DFT results

Calculations on tetragonal Y3Co2Zn (P4/mmm) with PBEsol yield a DOS within ~0.2 eV of EF of 0.631 states/eV per atom, a spin polarisation in the vicinity of the Fermi level of 1.72 %, a Hill-averaged shear modulus GH of 39.88 GPa, a Hill-averaged Young's modulus of 103.1 GPa, a C12 of 47.28 GPa and a C13 of 54.59 GPa.

With SG4, we obtain for D019 V3Sn (P6_3/mmc) a DOS within ~0.2 eV of EF of 1.342 states/eV per atom.

Calculations on trigonal Ni2Pt (P-3m1) (same cell size and shape as Ir2Pt) with WC yield a DOS within ~0.2 eV of EF of 1.868 states/eV per atom, a mean Fermi velocity ⟨vF⟩ of 2.420 10⁵ m/s, a spin polarisation in the vicinity of the Fermi level of -77.49 % and a maximum local spin moment of 0.819 μ_B.

Calculations on trigonal Cu7Si2 (P-3m1) (at a pressure of 12 GPa) with r2SCAN-L yield a DOS within ~0.2 eV of EF of 0.231 states/eV per atom.

Calculations on tetragonal Pb4HgSTe4 (I4mm) with r2SCAN yield a DOS within ~0.2 eV of EF of 0.324 states/eV per atom.

Calculations on Hf6CN2 (P-31m) (-1.5% biaxial strain in the (10-10) plane) with PBEsol yield a DOS within ~0.2 eV of EF of 0.854 states/eV per atom, an energy relative to the unstrained structure of 8.691 meV atom⁻¹ and a half-trace of the in-plane stress tensor (compression negative) of -6.223 GPa.

Calculations on monoclinic AuAsSe (P2_1/m) (at a pressure of 3 GPa) with HSE06 (remark: doubtful) yield a DOS within ~0.2 eV of EF of 0.302 states/eV per atom.

Calculations on Zr3Ti3Pb2 (P-6m2) with LDA yield a DOS within ~0.2 eV of EF of 1.102 states/eV per atom.

Calculations on monoclinic Ti2ZrSiGe5 (C2) with r2SCAN+SOC yield a DOS within ~0.2 eV of EF of 0.420 states/eV per atom.

With vdW-DF-cx, we obtain for cubic La3RuSn (Pm-3m) a DOS within ~0.2 eV of EF of 0.582 states/eV per atom.

With LAK, we obtain for orthorhombic TiSe (Pnma) ((001)-plane biaxial strain: -2.4%) a DOS within ~0.2 eV of EF of 0.475 states/eV per atom.

With r2SCAN, we obtain for SrNbB4 (P6/mmm) a DOS within ~0.2 eV of EF of 0.293 states/eV per atom, a Hill-averaged shear modulus GH of 172.1 GPa, a Hill-averaged Young's modulus of 391.4 GPa, a C11 of 453.4 GPa, a C12 of 46.58 GPa and a C13 of 65.66 GPa.

With LDA, we obtain for trigonal Fe2Ni (P-3m1) ((11-20)-plane biaxial strain: -3%) a DOS within ~0.2 eV of EF of 1.476 states/eV per atom, a mean Fermi velocity ⟨vF⟩ of 2.453 10⁵ m/s, a spin polarisation in the vicinity of the Fermi level of -26.07 % and a maximum local spin moment of 2.150 μ_B.

Calculations on tetragonal Pd5Ag2Te (I4mm) (+2.4% uniaxial deformation along [001]) with PBEsol yield a DOS within ~0.2 eV of EF of 0.513 states/eV per atom, an energy relative to the unstrained structure of 1.931 meV atom⁻¹ and a uniaxial stress (tension positive) of 1.425 GPa.

With LDA (VWN), we obtain for Ti4CoCu (P4/mmm) (+1% biaxial strain in the (110) plane) a DOS within ~0.2 eV of EF of 0.713 states/eV per atom and a maximum local spin moment of 0.000 μ_B.

With optB88-vdW, we obtain for hexagonal Ti2ZrRuN4 (P-6m2) a DOS within ~0.2 eV of EF of 0.691 states/eV per atom.

With r2SCAN, we obtain for trigonal ScTiSnN (P-3m1) a DOS within ~0.2 eV of EF of 0.470 states/eV per atom, a Hill-averaged shear modulus GH of 85.07 GPa, a Hill-averaged Young's modulus of 209.8 GPa, a C11 of 244.1 GPa, a C12 of 81.27 GPa and a C13 of 67.14 GPa.

With SCAN+rVV10, we obtain for Pd3Ge (Fm-3m) a DOS within ~0.2 eV of EF of 0.436 states/eV per atom and a mean Fermi velocity ⟨vF⟩ of 7.838 10⁵ m/s.

Calculations on trigonal NbCo2NiSi5 (P3m1) (+1.5% uniaxial deformation along [1-100]) with MS1 yield a DOS within ~0.2 eV of EF of 0.218 states/eV per atom.

Calculations on trigonal Ru3NiGa2 (P-3m1) with r2SCAN yield a DOS within ~0.2 eV of EF of 0.860 states/eV per atom.

Calculations on orthorhombic Li3Ag2Cu (Amm2) ((001)-plane biaxial strain: -3%) with r2SCAN yield a DOS within ~0.2 eV of EF of 0.302 states/eV per atom and a half-trace of the in-plane stress tensor (compression negative) of -2.606 GPa.

Calculations on monoclinic In2BiSb (P2_1/m) with r2SCAN (remark: doubtful: it relaxed to a cell whose proportions differ from the given one's by over 8%) yield a DOS within ~0.2 eV of EF of 0.284 states/eV per atom.

Calculations on RhCu4Al5 (C2/m) (+4.5% biaxial strain in the (010) plane, other dimensions held) with HSE06 yield a DOS within ~0.2 eV of EF of 0.250 states/eV per atom, an energy relative to the unstrained structure of 46.49 meV atom⁻¹ and a half-trace of the in-plane stress tensor (compression negative) of 10.23 GPa.

Calculations on orthorhombic RhPt5 (Cmmm) with mBEEF yield a DOS within ~0.2 eV of EF of 1.748 states/eV per atom.